Calculated properties

According to r²SCAN+rVV10, Cs3Bi2PuTe6 (C2/m) has a bismuth electric field gradient (Vzz) of -3.62 ×10²¹ V/m², a bismuth electric field gradient (EFG) asymmetry parameter of 0.37, a size of the Bi NMR quadrupolar coupling CQ of 37.0 MHz and a position of the highest-frequency peak in the bismuth NQR spectrum of 6.09 MHz.
According to r²SCAN+rVV10, ordered K2.5Na0.5OBr (Amm2, no. 38) has a sodium electric field gradient (Vzz) of -5.79 ×10²¹ V/m², a sodium electric field gradient (EFG) asymmetry parameter of 0.05, a size of the Na NMR quadrupolar coupling CQ of 14.6 MHz, a position of the highest-frequency peak in the sodium NQR spectrum of 7.28 MHz, an oxygen electric field gradient (Vzz) of 1.35 ×10²¹ V/m² and an oxygen electric field gradient (EFG) asymmetry parameter of 0.07.
At the r2SCAN level, CaGa5 (Immm, no. 71) shows a calcium electric field gradient (Vzz) of -0.87 ×10²¹ V/m², a calcium electric field gradient (EFG) asymmetry parameter of 0.81, a size of the Ca NMR quadrupolar coupling CQ of 0.856 MHz and a position of the highest-frequency peak in the calcium NQR spectrum of 0.170 MHz.
At the r2SCAN level, CrN (P63/mmc) shows a nitrogen electric field gradient (Vzz) of -0.33 ×10²¹ V/m², a nitrogen electric field gradient (EFG) asymmetry parameter of 0.55, a size of the N NMR quadrupolar coupling CQ of 0.165 MHz and a position of the highest-frequency peak in the nitrogen NQR spectrum of 0.147 MHz.
At the r2SCAN level, La3Ag2Ga9 (Immm, no. 71) shows a silver electric field gradient (Vzz) of 2.65 ×10²¹ V/m² and a silver electric field gradient (EFG) asymmetry parameter of 0.13.
At the r2SCAN level, RaSr2In6O12 (P-6, no. 174) shows a radium electric field gradient (Vzz) of 67.8 ×10²¹ V/m² and a radium electric field gradient (EFG) asymmetry parameter of 0.00.
According to r2SCAN, ordered Hf0.5Ti1.5InC (P3m1, no. 156) has a hafnium electric field gradient (Vzz) of 15.0 ×10²¹ V/m², a hafnium electric field gradient (EFG) asymmetry parameter of 0.00, a size of the Hf NMR quadrupolar coupling CQ of 1225 MHz and a position of the highest-frequency peak in the hafnium NQR spectrum of 263 MHz.
According to r2SCAN, SrB2S4 (P21/c, no. 14) has a strontium electric field gradient (Vzz) of -3.18 ×10²¹ V/m², a strontium electric field gradient (EFG) asymmetry parameter of 0.35, a size of the Sr NMR quadrupolar coupling CQ of 23.5 MHz and a position of the highest-frequency peak in the strontium NQR spectrum of 3.87 MHz.
According to r2SCAN, Zr5Rh2Al4 (Pbam, no. 55) has a rhodium electric field gradient (Vzz) of 15.4 ×10²¹ V/m² and a rhodium electric field gradient (EFG) asymmetry parameter of 0.17.
According to r2SCAN, LiCeOTe (P4/nmm, no. 129) has a lithium electric field gradient (Vzz) of -0.043 ×10²¹ V/m², a lithium electric field gradient (EFG) asymmetry parameter of 0.05, a size of the Li NMR quadrupolar coupling CQ of 0.042 MHz, a position of the highest-frequency peak in the lithium NQR spectrum of 0.021 MHz, an oxygen electric field gradient (Vzz) of -0.31 ×10²¹ V/m² and an oxygen electric field gradient (EFG) asymmetry parameter of 0.74.
According to r2SCAN, NbV2In (P4/mmm, no. 123) has a niobium electric field gradient (Vzz) of 7.43 ×10²¹ V/m², a niobium electric field gradient (EFG) asymmetry parameter of 0.00, a size of the Nb NMR quadrupolar coupling CQ of 57.5 MHz, a position of the highest-frequency peak in the niobium NQR spectrum of 9.58 MHz, a vanadium electric field gradient (Vzz) of -2.20 ×10²¹ V/m² and a vanadium electric field gradient (EFG) asymmetry parameter of 0.00.
At the r²SCAN+rVV10 level, Ag(NH3)2F·2NH3 (Pnna, no. 52) shows a silver electric field gradient (Vzz) of -28.8 ×10²¹ V/m², a silver electric field gradient (EFG) asymmetry parameter of 0.13, a fluorine electric field gradient (Vzz) of 0.52 ×10²¹ V/m² and a fluorine electric field gradient (EFG) asymmetry parameter of 0.59.
According to r²SCAN+rVV10, C12H11NO3 (P-1, no. 2) has a nitrogen electric field gradient (Vzz) of -7.25 ×10²¹ V/m², a nitrogen electric field gradient (EFG) asymmetry parameter of 0.39, a size of the N NMR quadrupolar coupling CQ of 3.58 MHz and a position of the highest-frequency peak in the nitrogen NQR spectrum of 3.04 MHz.
At the r2SCAN level, NiRh2Te2 (Ibam) shows a tellurium electric field gradient (Vzz) of 6.76 ×10²¹ V/m² and a tellurium electric field gradient (EFG) asymmetry parameter of 0.68.
At the r2SCAN level, YTa4C4 (I4/m, no. 87) shows a carbon electric field gradient (Vzz) of -0.41 ×10²¹ V/m² and a carbon electric field gradient (EFG) asymmetry parameter of 0.52.
According to r2SCAN, La4RuZn (C2/c, no. 15) has a ruthenium electric field gradient (Vzz) of -22.5 ×10²¹ V/m², a ruthenium electric field gradient (EFG) asymmetry parameter of 0.34, a size of the Ru NMR quadrupolar coupling CQ of 251 MHz, a position of the highest-frequency peak in the ruthenium NQR spectrum of 73.6 MHz, a zinc electric field gradient (Vzz) of 0.67 ×10²¹ V/m² and a zinc electric field gradient (EFG) asymmetry parameter of 0.89.